First-principles data

According to r²SCAN+rVV10, the band of the O-H stretch of OH bonded to Si (2 modes per cell) at the reacting site after the step O-H* + O-HfBr3* → (O)2HfBr2* + HBr (earlier: HfBr4 binds at O-H and loses Br as HBr) on amorphous SiO2 with 4.1 OH per nm² (1.5 nm² cell) (remark: not checked against measurements; one small patch, and a learned potential made the glass; the product may have lower forms) has a surface-normal component of the infrared intensity per cell of 32 km/mol.